Simulation summary

electron-impact fragmentation of GeF2Cl2 gas into the cation GeFCl2⁺ and the atomic anion F⁻ by r²SCAN-D4//ωB97X-D3(BJ) (remark: not checked against measurements) → E_th (thermochemical, 0 K) 10.77 eV
dissociative ionization of gaseous ZnCl(OSiH3) to ZnCl⁺ + SiH3O + 2e⁻ by electron impact by CCSD(T)//ωB97X-D3(BJ) (remark: not checked against measurements) → E_th (thermochemical, 0 K) 13.48 eV
gas-phase ion-pair formation e⁻ + InCpCl2 → InCpCl⁺ (rearranged) + Cl⁻ + e⁻ by ωB97M-V//ωB97X-D3(BJ) (remark: not checked against measurements) → E_th (thermochemical, 0 K) 6.86 eV
H-atom loss on electron ionization of gaseous InH2I (products: InHI⁺ + H + 2 e⁻) by B2GP-PLYP-D3(BJ)//ωB97X-D3(BJ) (remark: not checked against measurements) → E_th (thermochemical, 0 K) 9.78 eV